First-principles data

| crystal | case | theory | remark | number of contacts per unit area between film Ga and electrode Pt atoms [per nm²] | d_min(Ga_film–Pt_electrode) [Å] | mean contact distance between the film's gallium and the electrode's platinum atoms [Å] | number of contacts per unit area between film Sc and electrode Pt atoms [per nm²] | d_min(Sc_film–Pt_electrode) [Å] | mean contact distance between the film's scandium and the electrode's platinum atoms [Å] |
|---|---|---|---|---|---|---|---|---|---|
| parallel-plate capacitor of wurtzite-type Ga₀.₆₇Sc₀.₃₃N(0001) with both Pt(111) plates grounded | 8 cation planes thick, ordered alloy with zigzag chains of the rarer cation, fcc Pt strained to fit the film, abrupt single-domain model, at the interface that the polarization points toward | r²SCAN+rVV10 | not checked against measurements | 10.6 | 2.49 | 2.69 | 10.6 | 2.74 | 2.94 |